Compound	Case	Functional	Remark	Result
otherwise bare AlN(101̄0)	reaction Ga(CH3)2* + H* → GaCH3* + CH4(g) (elimination from an adsorbed fragment; the group's CH3 leaves with the other site's H) at two bonded surface atoms (Al-H and N-Ga(CH3)2), 1.23 nm² slab cell	rev-vdW-DF2//r²SCAN+rVV10	not checked against measurements; the forward barrier counts from a state in which a bond has already changed; the surface rearranged as it relaxed	activation barrier (from an intermediate) 1.48 eV; reverse barrier (from the adsorbed products) 0.89 eV
fluorinated wurtzite ZnO(10-10), with 11.9 F per nm²	etch step HF(g) → F (on 3 Zn) + H (on 1 O), with the surface's O-Zn parted (HF splitting its H-F bond, starting over Zn and O), 1.34 nm² cell	rev-vdW-DF2//r²SCAN+rVV10	not checked against measurements; a higher saddle may lie on the way; a lower path may exist; the saddle covers only a later part of the step; the surface is metastable, as it has a lower form	activation barrier (from the start of the path) 0.06 eV; transition-state energy (relative to the separated reactants) -0.68 eV; overall barrier (largest rise from any state to a later one) 0.06 eV
H-terminated Si₀.₅Ge₀.₅(100)-(2×1) with one H per dimer atom	etch step (*Ge)(*Si)(*SiH)GeF + HF(g) + H2O(g) → (*Si)(*SiH)GeF2 + *GeH + H2O(g) (HF breaking the Ge-Ge back bond, with H2O as the proton's relay), at the Ge initially bonded to F (1.77 Å), Si (2.40 Å), Si (2.47 Å) and Ge (2.44 Å), breaking its 2.44 Å bond, 1.22 nm² cell	rev-vdW-DF2//r²SCAN+rVV10	r2SCAN+rVV10 missed its lab check on barriers; one random arrangement of the alloy	activation barrier (from the adsorbed state) 1.51 eV; transition-state energy (relative to the separated reactants) 0.50 eV; reverse barrier (from the adsorbed products) 0.66 eV
hydroxylated monoclinic HfO2(-111), with 2.3 terminal OH and 2.3 bridging OH per nm²	reaction O-H* + SnCl4 → O-SnCl3* + HCl (first ligand exchange), 1.31 nm² cell	r²SCAN+rVV10	this method missed its lab check on barriers; a lower path may exist	activation barrier (from the adsorbed state) 1.22 eV; transition-state energy (relative to the separated reactants) -0.95 eV; reverse barrier (from an intermediate) 1.40 eV; overall barrier (largest rise from any state to a later one, desorption included) 1.46 eV
β-Si₃N₄(0001) with 6.0 × 10¹⁴ OH/cm² and 6.0 × 10¹⁴ NH/cm²	etch step (*N)SiF3 + HF(g) → *NH + SiF4(g) (HF breaking the last Si-N back bond, with a neighbouring group of the surface as the proton's relay; once the site has reacted with 2 HF), periodic slab with a lateral area of 1.50 nm²	HSE06-D3(BJ)//r²SCAN+rVV10	r2SCAN+rVV10 missed its lab check on barriers; a lower path may exist; the surface is metastable, as it has a lower form	activation barrier (from the adsorbed state) 2.10 eV; transition-state energy (relative to the separated reactants) 1.52 eV; reverse barrier (from the adsorbed products) 2.38 eV
LaCl₃(101̄0) surface	ligand transfer Cl* + H(Me2amd) → Me2amd* + HCl (Me2amd = N,N'-dimethylacetamidinate), which hands Me2amd to a top La atom (originally bonded to 8 Cl), lateral cell area of 1.96 nm²	ωB97M-V//r²SCAN+rVV10	r2SCAN+rVV10 missed its lab check on barriers; a lower path may exist	activation barrier (from the adsorbed state) 2.10 eV; transition-state energy (relative to the separated reactants) 0.54 eV; reverse barrier (from the adsorbed products) 0.12 eV; overall barrier (largest rise from any state to a later one, desorption included) 2.10 eV
(101) surface of α-cristobalite SiO₂ with 4.9 Q³ silanols per nm²	reaction O-B(NMe2)2* + H2O → O-B(NMe2)(OH)* + HNMe2 (co-reactant's ligand exchange; following O-H* + B(NMe2)3 → O-B(NMe2)2* + HNMe2; the grafted B is bonded to one O of the surface), periodic cell with a 1.63 nm² cross section	HSE06-D3(BJ)//r²SCAN+rVV10 with a CCSD(T) cluster correction	r2SCAN+rVV10 missed its lab check on barriers; a lower path may exist	activation barrier (from the adsorbed state) 0.99 eV; transition-state energy (relative to the separated reactants) 0.29 eV; reverse barrier (from the adsorbed products) 1.22 eV
Si(110) with a single hydrogen atom chemisorbed on each first-layer silicon atom	etch step (*Si)(*SiH)SiCl2 + HCl(g) → (*Si)SiCl3 + *SiH2 (HCl breaking the Si-Si chain bond; once the site has reacted with 1 HCl), periodic slab with a lateral area of 1.25 nm²	HSE06-D3(BJ)//r²SCAN+rVV10 with a ωB97M-V cluster correction	r2SCAN+rVV10 missed its lab check on barriers	activation barrier (from the adsorbed state) 1.92 eV
amorphous SiOCN network in which 11% of the atoms are hydrogen (simulation cell Si₄₀O₄₀N₁₈C₁₀H₁₄)	reaction Si-C + H2S → Si-SH + H-C of one molecule with one Si-C bond, for the bond with the lowest-lying transition state identified	r²SCAN+rVV10	barely checked against measurements; the glass is a bond-switching model; probably about 0.2 eV too low, to judge by coupled cluster on molecules	activation barrier (from the molecule's lowest state beside the bond) 1.04 eV
hydroxylated beta-Ga₂O₃ (010) surface with 5.8 terminal and 5.8 bridging OH groups per square nanometre	reaction O-H* + Ta(NMe2)5 → O-Ta(NMe2)4* + HNMe2 (first ligand exchange), 1.37 nm² slab cell	r²SCAN+rVV10	this method missed its lab check on barriers	activation barrier (from the adsorbed state) 0.37 eV; transition-state energy (relative to the separated reactants) -0.79 eV
otherwise H-terminated C(110) diamond surface	reaction CH3* → CH2* + H* (decomposition of an adsorbed fragment; the group's H moves to a surface C atom that is bonded to its site) at two bonded surface atoms (C-CH3 and bare C), periodic cell with a 1.07 nm² cross section	rev-vdW-DF2//r²SCAN+rVV10	r2SCAN+rVV10 missed its lab check on barriers	activation barrier 1.56 eV; reverse barrier 1.56 eV
clean In₂O₃(111) surface of the bixbyite phase	ligand transfer O* + MoF6 → O-MoF5* + F*, which hands F to a top In atom (originally bonded to 5 O), lateral cell area of 1.78 nm²	rev-vdW-DF2//r²SCAN+rVV10	not checked against measurements; a higher saddle may lie on the way; the ligand ends on another atom	activation barrier (from the adsorbed state) 0.11 eV; transition-state energy (relative to the separated reactants) -1.15 eV; reverse barrier 0.52 eV; overall barrier (largest rise from any state to a later one) 0.11 eV
bare InN(101̄0) surface	reaction GaCl3(g) → GaCl2* + Cl* (dissociative adsorption; GaCl2 goes to the In atom and Cl to the N atom) at two top atoms that face each other across a trough (bare In and bare N), 1.61 nm² slab cell	HSE06-D3(BJ)//r²SCAN+rVV10	r2SCAN+rVV10 missed its lab check on barriers; a carrier lies partly on the slab's underside; its electronic state is in doubt	activation barrier (from the adsorbed state) 2.75 eV; transition-state energy (relative to the separated reactants) -1.06 eV; reverse barrier 0.18 eV
chlorinated alpha-Al₂O₃(0001), terminal Cl at 5.1 per nm² and bridging OH at 5.1 per nm²	reaction O-H* + SiCl4 → O-SiCl3* + HCl (first ligand exchange), periodic cell with a 1.37 nm² cross section	HSE06-D3(BJ)//r²SCAN+rVV10	r2SCAN+rVV10 missed its lab check on barriers	activation barrier (from the adsorbed state) 3.02 eV; transition-state energy (relative to the separated reactants) 2.68 eV; reverse barrier (from the adsorbed products) 1.13 eV; overall barrier (largest rise from any state to a later one, desorption included) 3.02 eV
otherwise clean Ge(001)-2×1	reaction NH* → N* + H* (decomposition of an adsorbed fragment; the group's H moves to a surface Ge atom that is bonded to its site) bridging neighbouring atoms of two dimers in one row (Ge and Ge), 2.56 nm² cell	rev-vdW-DF2//r²SCAN+rVV10	r2SCAN+rVV10 missed its lab check on barriers; the surface rearranged as it relaxed	activation barrier 2.18 eV; reverse barrier 1.13 eV
amorphous ZrSiO4	reaction Si-O + H2 → Si-H + H-O of one molecule with one Si-O bond, at one 1.67 Å bond picked as typical, with the attacked Si bonded to 4 O, and the leaving O to 1 Si and 2 Zr at angles of 126° and 129° to the bond	rev-vdW-DF2 on r²SCAN+rVV10 geometries	barely checked against measurements; a learned potential made the glass; probably about 0.2 eV too low, to judge by coupled cluster on molecules; the search is unsure in glasses with a metal; includes the molecule's move from another atom, where it may react more easily	activation barrier (from the molecule's lowest state beside the bond) 2.13 eV
amorphous InGaZnO4 with 6.9 OH per nm²	reaction O-In(acac)2* + H2O → O-In(OH)(acac)* + Hacac (co-reactant's ligand exchange; following O-H* + In(acac)3 → O-In(acac)2* + Hacac; the grafted In is bonded to two O of the surface), 1.16 nm² cell	ωB97M-V//r²SCAN+rVV10	r2SCAN+rVV10 missed its lab check on barriers; a higher saddle may lie on the way; one patch of a glass that a learned potential made	activation barrier (largest rise from a minimum to a saddle) 1.08 eV; transition-state energy (relative to the separated reactants) 0.16 eV
bare GaSb(110) surface	reaction Te(C2H5)2(g) → TeC2H5* + C2H5* (dissociative adsorption; TeC2H5 goes to the Sb atom and C2H5 to the Ga atom) at two bonded surface atoms (bare Ga and bare Sb), 1.58 nm² slab cell	rev-vdW-DF2//r²SCAN+rVV10	r2SCAN+rVV10 missed its lab check on barriers	activation barrier (from the adsorbed state) 1.50 eV; transition-state energy (relative to the separated reactants) 0.30 eV; reverse barrier 0.86 eV
a-SiOₓ (x = 1.75, Si₄₀O₇₀ model)	reaction Si-Si + HBr → Si-Br + H-Si of one molecule with one Si-Si bond, for the bond with the lowest-lying transition state identified	PBE0-D3(BJ) on r²SCAN+rVV10 geometries	barely checked against measurements; the glass is a bond-switching model; probably about 0.2 eV too low, to judge by coupled cluster on molecules	activation barrier (from the molecule's lowest state beside the bond) 1.34 eV
hydroxylated TiO₂ (anatase) (001), 4.7 terminal OH/nm^2	reaction O-Ti(C5Me5)(OMe)2* + H2O → O-Ti(C5Me5)(OH)(OMe)* + MeOH (co-reactant's ligand exchange; following O-H* + Ti(C5Me5)(OMe)3 → O-Ti(C5Me5)(OMe)2* + MeOH; the grafted Ti is bonded to one O of the surface), 1.28 nm² slab cell	HSE06-D3(BJ)//r²SCAN+rVV10	r2SCAN+rVV10 missed its lab check on barriers	activation barrier (from the adsorbed state) 0.96 eV; transition-state energy (relative to the separated reactants) 0.15 eV; reverse barrier (from the adsorbed products) 0.19 eV; overall barrier (largest rise from any state to a later one, desorption included) 0.96 eV
Ta(110) with 0.8 F per nm² on its terrace	etch step *TaOF + *F → TaOF2(g) (the Ta is an adatom, and takes F from the terrace), 1.23 nm² cell	r²SCAN+rVV10	not checked against measurements; a higher saddle may lie on the way	activation barrier 0.68 eV
clean MgO(100) surface	ligand transfer O* + SOF2 → O-SOF* + F*, which hands F to a top Mg atom (originally bonded to 5 O), lateral cell area of 1.41 nm²	RPBE//r²SCAN+rVV10	not checked against measurements; other bonds change too; the saddle may be that of another motion	activation barrier (from the adsorbed state) 1.02 eV; transition-state energy (relative to the separated reactants) 0.27 eV
RuAl(110), terrace coverage 4.0 Cl/nm²	etch step *RuCl2 + *Cl → RuCl3(g) (the Ru is an adatom, and takes Cl from the terrace), lateral cell area of 1.00 nm²	r²SCAN+rVV10	not checked against measurements; its electronic state is in doubt; r2SCAN+rVV10's magnetism here may be an artefact	activation barrier 0.96 eV; reverse barrier (from an intermediate) 0.21 eV
amorphous GaF3	ligand transfer F* + Sn(acac)2 → acac* + SnF(acac), which hands acac to a top Ga atom (originally bonded to 5 F), 1.39 nm² cell	r²SCAN+rVV10	this method missed its lab check on barriers; a lower path may exist; one site of one small amorphous model	activation barrier (from the adsorbed state) 0.60 eV; transition-state energy (relative to the separated reactants) -1.14 eV; reverse barrier (from the adsorbed products) 1.17 eV